{"compound": "Ca3Tl4O9", "space_group": "C2/m, monoclinic", "method": "HSE", "calculated Eg (direct) [eV]": 2.11}
{"compound": "NbRhBa2O6", "space_group": "Cmcm, orthorhombic", "method": "r²SCAN", "calculated Eg (direct) [eV]": 0.51}
{"compound": "BaZn5", "space_group": "Cmcm", "system": "no spin", "method": "r²SCAN", "mass per unit volume [g/cm³]": 6.54, "E_coh [eV per atom]": 1.83, "DOS at the Fermi level [per eV per atom]": 0.37}
{"compound": "Ta3Co3B2P", "space_group": "P-62m", "method": "r²SCAN", "mass per unit volume [g/cm³]": 12.48, "ΔE vs. competing phases [meV/atom]": 32, "E_coh [eV per atom]": 6.62, "DOS at the Fermi level [per eV per atom]": 0.46}
{"compound": "SnCsBr3", "space_group": "P-1, triclinic", "method": "r2SCAN+rVV10", "mass per unit volume [g/cm³]": 4.35, "E_coh [eV per atom]": 3.09}
{"compound": "ScRbCl3", "space_group": "P6_3/mmc, hexagonal", "method": "r²SCAN", "average volume per atom [Å³/atom]": 27.3}
{"compound": "EuLiF3", "space_group": "Pm-3m, cubic", "method": "r2SCAN+rVV10", "largest atom-resolved magnetic moment [μ_B]": 6.85, "magnetization [T]": 1.49, "energy gain of the FM state over the most stable alternative spin configuration [meV per magnetic atom]": 5}
{"compound": "Ni5O8", "space_group": "R-3m, rhombohedral", "method": "r²SCAN", "magnetic moment per atom [μB per atom]": 0.31}
{"compound": "Ni3Sr4O9", "space_group": "C2, monoclinic", "method": "r²SCAN", "average volume per atom [Å³/atom]": 12.6}
{"compound": "LaScB2O6", "space_group": "R-3, rhombohedral", "method": "r²SCAN", "average volume per atom [Å³/atom]": 11.8}
{"compound": "PbCs", "space_group": "Pm-3m, cubic", "method": "GGA-PBE", "magnetic moment per atom [μB per atom]": 1.50}
{"compound": "Y4La2O9", "space_group": "C2/m, monoclinic", "method": "r²SCAN", "mass per unit volume [g/cm³]": 5.81, "E_coh [eV per atom]": 7.10}